{"formula": "HfZrO4", "sg": "P21", "case": "Ta on Zr's site, an ordered alloy", "xc": "r2SCAN", "dNN(Ta–O) at q = -3 [angstrom]": 2.02, "off-centre displacement of the Ta atom at charge -3 [angstrom]": 0.79}